First-principles data

When ZrRuSi (#189) (uniaxial [11-20] strain of +4.5%, laterally clamped) is calculated with r2SCAN, the mean distance to the nearest neighbour is 2.599 Å, the shortest distance from Zr to its first shell of neighbours is 2.753 Å and the longest distance from Zr to its first shell of neighbours is 3.112 Å.